First-principles data

r2SCAN+U predicts that CuCo2Fe3P6O24 [P1, triclinic] has a per-atom electron population of the occupied P(3p) states of 1.0, a P 3p-band center vs. EF (occupied states) of -5.20 eV, a per-atom electron population of the occupied O(2p) states of 5.1 and an O 2p-band center vs. EF (occupied states) of -3.05 eV.
r²SCAN predicts that MoZr6Sb2 [P-62m, hexagonal] has a per-atom electron population of the occupied Zr(4d) states of 3.1, a Zr 4d-band center vs. EF (occupied states) of -1.77 eV, a per-atom electron population of the occupied Mo(4d) states of 5.4, a Mo 4d-band center vs. EF (occupied states) of -2.07 eV, a per-atom electron population of the occupied Sb(5s) states of 1.5 and a Sb 5s-band center vs. EF (occupied states) of -10.23 eV.
r2SCAN+U+rVV10 gives Cu2HgBr6 [C2/c] a per-atom electron population of the occupied Cu(3d) states of 9.5, a Cu 3d-band center vs. VBM (occupied states) of -3.35 eV, a per-atom electron population of the occupied Hg(5d) states of 10, a Hg 5d-band center vs. VBM (occupied states) of -5.81 eV, a per-atom electron population of the occupied Br(4p) states of 5.4 and a Br 4p-band center vs. VBM (occupied states) of -1.85 eV.
r2SCAN+rVV10 predicts that C8H16Cl2S2Se [C2/c] has a per-atom electron population of the occupied C(2p) states of 3.2, a per-atom electron population of the occupied H(1s) states of 0.7, a H 1s-band center vs. VBM (occupied states) of -5.57 eV, a per-atom electron population of the occupied Se(4p) states of 3.7, a per-atom electron population of the occupied S(3p) states of 3.9 and a per-atom electron population of the occupied Cl(3p) states of 5.5.
r2SCAN+rVV10 gives C12H16CuN4O4 [P21/c] a per-atom electron population of the occupied N(2p) states of 3.2, a N 2p-band center vs. VBM (occupied states) of -5.95 eV, a per-atom electron population of the occupied H(1s) states of 0.6, a H 1s-band center vs. VBM (occupied states) of -6.46 eV, a per-atom electron population of the occupied Cu(3d) states of 9.2 and a Cu 3d-band center vs. VBM (occupied states) of -2.34 eV.
r²SCAN gives Mn6Ge5 [C2/m, monoclinic] a per-atom electron population of the occupied Mn(3d) states of 5.7, a Mn 3d-band center vs. EF (occupied states) of -2.86 eV, a per-atom electron population of the occupied Ge(4s) states of 1.5, a Ge 4s-band center vs. EF (occupied states) of -9.03 eV, a per-atom electron population of the occupied Ge(4p) states of 3.1 and a Ge 4p-band center vs. EF (occupied states) of -3.62 eV.
r2SCAN+rVV10 gives InTe [C2/m] a per-atom electron population of the occupied In(5s) states of 1.2, an In 5s-band center vs. VBM (occupied states) of -5.29 eV, a per-atom electron population of the occupied In(5p) states of 1.7, a per-atom electron population of the occupied Te(5s) states of 1.7, a Te 5s-band center vs. VBM (occupied states) of -10.89 eV and a per-atom electron population of the occupied Te(5p) states of 4.3.
r²SCAN gives Ba3LuRu2O9 [P63/mmc] a per-atom electron population of the occupied Ba(5p) states of 5.9, a Ba 5p-band center vs. VBM (occupied states) of -12.05 eV, a per-atom electron population of the occupied Lu(5d) states of 1.3, a Lu 5d-band center vs. VBM (occupied states) of -3.89 eV, a per-atom electron population of the occupied Lu(4f) states of 14 and a Lu 4f-band center vs. VBM (occupied states) of -2.90 eV.
r²SCAN gives Pt2B [P63/mmc, hexagonal] a per-atom electron population of the occupied Pt(5d) states of 8.9, a Pt 5d-band center vs. EF (occupied states) of -3.81 eV, a per-atom electron population of the occupied B(2p) states of 2.4 and a B 2p-band center vs. EF (occupied states) of -5.45 eV.
r²SCAN predicts that HfZrFeCo [F-43m] has a per-atom electron population of the occupied Hf(5d) states of 3.1, a Hf 5d-band center vs. EF (occupied states) of -2.28 eV, a per-atom electron population of the occupied Zr(4d) states of 3.2, a Zr 4d-band center vs. EF (occupied states) of -2.33 eV, a per-atom electron population of the occupied Fe(3d) states of 6.9 and a Fe 3d-band center vs. EF (occupied states) of -1.53 eV.
r²SCAN predicts that RhNi2Sb6 [P-31m, trigonal] has a per-atom electron population of the occupied Sb(5p) states of 3.3 and a Sb 5p-band center vs. EF (occupied states) of -3.17 eV.
r²SCAN predicts that FeNi14Si [P4/mmm] has a per-atom electron population of the occupied Fe(3d) states of 6.6, a Fe 3d-band center vs. EF (occupied states) of -3.60 eV, a per-atom electron population of the occupied Ni(3d) states of 8.8, a Ni 3d-band center vs. EF (occupied states) of -2.33 eV, a per-atom electron population of the occupied Si(3p) states of 3.2 and a Si 3p-band center vs. EF (occupied states) of -5.17 eV.
r2SCAN+rVV10 predicts that C5H5F3N2O3 [P21/c, monoclinic] has a per-atom electron population of the occupied N(2p) states of 3.8, a N 2p-band center vs. VBM (occupied states) of -5.97 eV, a per-atom electron population of the occupied F(2p) states of 5.2 and a F 2p-band center vs. VBM (occupied states) of -5.84 eV.
r²SCAN predicts that Ti2Si2AsSe [P4mm, tetragonal] has a per-atom electron population of the occupied Ti(3d) states of 3.0, a Ti 3d-band center vs. EF (occupied states) of -2.17 eV, a per-atom electron population of the occupied Si(3p) states of 2.9, a per-atom electron population of the occupied As(4s) states of 1.7, an As 4s-band center vs. EF (occupied states) of -10.80 eV and a per-atom electron population of the occupied As(4p) states of 3.6.
r²SCAN predicts that BiPd2Ca8 [C2/m, monoclinic] has a per-atom electron population of the occupied Pd(4d) states of 9.7, a Pd 4d-band center vs. EF (occupied states) of -3.07 eV, a per-atom electron population of the occupied Bi(6s) states of 1.9, a Bi 6s-band center vs. EF (occupied states) of -11.02 eV, a per-atom electron population of the occupied Bi(6p) states of 4.9 and a Bi 6p-band center vs. EF (occupied states) of -2.55 eV.
r2SCAN+rVV10 gives MoWTe2Se2 [P3m1, trigonal] a per-atom electron population of the occupied W(5d) states of 5.1, a W 5d-band center vs. VBM (occupied states) of -2.90 eV, a per-atom electron population of the occupied Mo(4d) states of 5.3, a Mo 4d-band center vs. VBM (occupied states) of -2.80 eV, a per-atom electron population of the occupied Te(5s) states of 1.8 and a Te 5s-band center vs. VBM (occupied states) of -11.37 eV.